ωB97X-D3(BJ) run on the gas-phase protolysis GeClI3 + HI → GeI4 + HCl finished: Ge-I distance (new bond in the first product) = 2.47 Å, Ge-I Mayer bond order (new bond in the first product) = 1.08, Hirshfeld charge on the Ge in the first product = 0.21 e, H-Cl distance (new bond in the second product) = 1.28 Å, H-Cl Mayer bond order (new bond in the second product) = 0.99
HSE06 run on O vacancy in low-density a-InGaZnO4 (density 4.75 g/cm³) (remark: a learned potential made the glass; not checked against measurements) finished: standard deviation over samples of the long-range migration barrier from the deepest site (charge +2) = 0.16 eV
PBEsol ΔSCF on r2SCAN+rVV10 geometries run on bare monoclinic ZrO2(-111), C atom (bonded to 3 H and C; one of 4 alike) of intact adsorbed SiH2(NEt2)2, coverage 0.75 per nm² (remark: not checked against measurements) finished: core-level C 1s binding-energy shift (relative to C bonded to 3 H and C in gaseous SiH2(NEt2)2) = -0.48 eV
optB88-vdW//rev-vdW-DF2 run on CH3CH2I(ads) → C2H5(ads) + I(ads) on Ru(0001) with a preadsorbed C2H5 density of 4.9 nm⁻², lateral cell area: 1.02 nm² (remark: not checked against measurements; the layer has a lower arrangement that the search missed; the search may have missed a lower arrangement of the layer) finished: reaction energy (each species adsorbed separately) = -1.54 eV